{"compound": "isolated neutral Mo–Sn atom pair", "system": "lowest electronic state found", "method": "scalar-relativistic r2SCAN", "HOMO eigenvalue at an interatomic distance of 0.35 Å [eV]": -5.06, "HOMO eigenvalue at an interatomic distance of 0.4 Å [eV]": -4.76, "HOMO eigenvalue at an interatomic distance of 0.45 Å [eV]": -4.72, "HOMO eigenvalue at an interatomic distance of 0.5 Å [eV]": -4.75, "HOMO eigenvalue at an interatomic distance of 0.6 Å [eV]": -4.85, "HOMO eigenvalue at an interatomic distance of 0.7 Å [eV]": -4.57}
{"compound": "isolated neutral W–Bi atom pair", "system": "lowest electronic state found", "method": "scalar-relativistic r2SCAN", "HOMO eigenvalue at an interatomic distance of 0.45 Å [eV]": -3.28, "HOMO eigenvalue at an interatomic distance of 0.5 Å [eV]": -3.41, "HOMO eigenvalue at an interatomic distance of 0.6 Å [eV]": -4.68, "HOMO eigenvalue at an interatomic distance of 0.7 Å [eV]": -4.88, "HOMO eigenvalue at an interatomic distance of 0.8 Å [eV]": -4.83, "HOMO eigenvalue at an interatomic distance of 0.9 Å [eV]": -4.88}
{"compound": "isolated neutral Al–Sb atom pair", "system": "lowest electronic state found", "method": "scalar-relativistic r2SCAN", "HOMO eigenvalue at an interatomic distance of 2 Å [eV]": -5.38, "HOMO eigenvalue at an interatomic distance of 2.2 Å [eV]": -5.15, "HOMO eigenvalue at an interatomic distance of 2.4 Å [eV]": -4.87}
{"compound": "isolated neutral P–Sc atom pair", "system": "lowest electronic state found", "method": "scalar-relativistic r2SCAN", "HOMO eigenvalue at an interatomic distance of 1 Å [eV]": -3.15, "HOMO eigenvalue at an interatomic distance of 1.1 Å [eV]": -3.00, "HOMO eigenvalue at an interatomic distance of 1.2 Å [eV]": -2.60, "HOMO eigenvalue at an interatomic distance of 1.3 Å [eV]": -3.08, "HOMO eigenvalue at an interatomic distance of 1.4 Å [eV]": -3.54, "HOMO eigenvalue at an interatomic distance of 1.5 Å [eV]": -3.67}
{"compound": "an isolated pair of neutral Be and Co atoms", "system": "lowest electronic state found", "method": "scalar-relativistic r2SCAN", "HOMO eigenvalue at an interatomic distance of 0.35 Å [eV]": -3.16, "HOMO eigenvalue at an interatomic distance of 0.4 Å [eV]": -3.16, "HOMO eigenvalue at an interatomic distance of 0.45 Å [eV]": -3.18, "HOMO eigenvalue at an interatomic distance of 0.5 Å [eV]": -3.22, "HOMO eigenvalue at an interatomic distance of 0.6 Å [eV]": -3.29, "HOMO eigenvalue at an interatomic distance of 0.7 Å [eV]": -3.41}
{"compound": "isolated neutral Se–Pb atom pair", "system": "lowest electronic state found", "method": "scalar-relativistic r2SCAN", "HOMO eigenvalue at an interatomic distance of 1.4 Å [eV]": -4.41, "HOMO eigenvalue at an interatomic distance of 1.5 Å [eV]": -4.71, "HOMO eigenvalue at an interatomic distance of 1.6 Å [eV]": -5.01, "HOMO eigenvalue at an interatomic distance of 1.8 Å [eV]": -5.58, "HOMO eigenvalue at an interatomic distance of 2 Å [eV]": -6.03, "HOMO eigenvalue at an interatomic distance of 2.2 Å [eV]": -6.30}
{"compound": "isolated neutral V–Ba atom pair", "system": "lowest electronic state found", "method": "scalar-relativistic r2SCAN", "HOMO eigenvalue at an interatomic distance of 1.3 Å [eV]": -3.03, "HOMO eigenvalue at an interatomic distance of 1.4 Å [eV]": -2.65, "HOMO eigenvalue at an interatomic distance of 1.5 Å [eV]": -2.44, "HOMO eigenvalue at an interatomic distance of 1.6 Å [eV]": -2.31, "HOMO eigenvalue at an interatomic distance of 1.8 Å [eV]": -2.77, "HOMO eigenvalue at an interatomic distance of 2 Å [eV]": -3.19}
{"compound": "isolated neutral As–Ag atom pair", "system": "lowest electronic state found", "method": "scalar-relativistic r2SCAN", "HOMO eigenvalue at an interatomic distance of 1.4 Å [eV]": -5.56, "HOMO eigenvalue at an interatomic distance of 1.5 Å [eV]": -5.65, "HOMO eigenvalue at an interatomic distance of 1.6 Å [eV]": -5.62, "HOMO eigenvalue at an interatomic distance of 1.8 Å [eV]": -5.56, "HOMO eigenvalue at an interatomic distance of 2 Å [eV]": -5.55, "HOMO eigenvalue at an interatomic distance of 2.2 Å [eV]": -5.57}